Computed values

With PBE, we obtain for a nanosheet of SnCuO2 an enthalpy of formation of -0.79 eV per atom.
Calculations on matlockite PbFCl (at 6 GPa) with AM05 yield a hole effective mass (harmonic mean over directions) of 0.830 mₑ.
Calculations on AlNbO4 (aluminium niobate) [No. 4] with PBEsol yield a minimum optical phonon frequency ω_min at the Γ point (imaginary modes negative) of 132.9 cm^-1.
With PBEsol, we obtain for AuGa3 [No. 223] (at 10 GPa) (remark: doubtful) a density of states N(E) averaged over approximately EF ± 0.2 eV of 0.373 states/eV per atom.
Calculations on ScBN2 [P-6m2] with rev-vdW-DF2 yield a mean atomic volume of 10.2 Å3/atom.
With PBE, we obtain for NbVC2 [No. 166] a ρ_calc of 6.849 g/cm³, a mean nearest-neighbour distance of 2.148 Å, a length of lattice vector a of 3.076 Å, a cell parameter along the c axis of 14.90 Å and an average of the 6 shortest interatomic distances from the Nb site of 2.207 Å.
With PBEsol, we obtain for GeSi7C8 [Pm] a minimum optical phonon frequency ω_min at the Γ point (imaginary modes negative) of 159.0 cm^-1, a ⟨ε∞⟩ of 7.313 and a directionally averaged long-wavelength refractive index of 2.704.
With PBEsol, we obtain for Rb6AuCuO2 [No. 187] a calculated bandgap of 1.05 eV.
Calculations on HfZrGe2 [No. 65] (at 5 GPa) with PBE yield a density of states N(E) averaged over approximately EF ± 0.2 eV of 0.414 states/eV per atom and an average Fermi velocity of 4.525 10⁵ m/s.
Calculations on TaNbC2 [No. 123] with r2SCAN yield a density of states N(E) averaged over approximately EF ± 0.2 eV of 0.322 states/eV per atom and an average Fermi velocity of 9.059 10⁵ m/s.
Calculations on Au4NF [P-43m] with PBEsol (remark: doubtful) yield a mean atomic volume of 18.5 Å3/atom.
Calculations on Ge3Si3N8 [No. 9] (-1% biaxial strain in the (100) plane) with PBE yield a calculated bandgap of 3.12 eV.